First-principles data

* Si₄O₅N₂ layer on a Si(001) substrate, interface 2: r²SCAN (remark: one small model of the interface; the same calculation in HSE06 missed its lab check) valence band offset, E_VBM(Si) − E_VBM(a-Si₄O₅N₂) 1.81 eV, conduction-band discontinuity ΔE_c, amorphous Si₄O₅N₂ minus Si 2.47 eV